DFT results

Formula  System  Functional  Remark  O 1s chemical shift from the average binding energy in the bulk-like region of the amorphous HfO2 in the absence of the defect [eV]
amorphous HfO2 on amorphous SiO2  O atom (bonded to 3 Hf at 1.99 to 2.14 Å; 2.2 Å from the defect's centre; 5.0 Å into the amorphous HfO2 from the other interface) at interstitial H (charge -1; 5.2 Å into the amorphous HfO2 from the interface) in a stack  r²SCAN ΔSCF on HSE06 geometries  atoms' shifts narrowly missed their lab check; one small model of the interface; includes a wider rearrangement of the stack  -0.40